First-principles data

Within r2SCAN molecular dynamics, the recoil ejection of MoF from the surface of (110) surface of molybdenum, initially bare, with 3.6 fluorine atoms added per square nanometer (kick along the outward normal to the group MoF as a whole with ligands that it shared with its neighbours, which has 10 Mo-Mo and 2 F-Mo bonds to the surface and whose Mo lies 1.43 Å below the highest atom, 0.84 nm² cell at 0 K, one trajectory after a recoil of 9.093 eV) is found to have a spin magnetic moment within the atom-centered spheres of the MoF at 147.11 fs into the trajectory of 3.92 μB, a spin magnetic moment within the atom-centered spheres of the MoF at 194.71 fs into the trajectory of 3.98 μB and a spin magnetic moment within the atom-centered spheres of the MoF at 260.09 fs into the trajectory of 4.03 μB.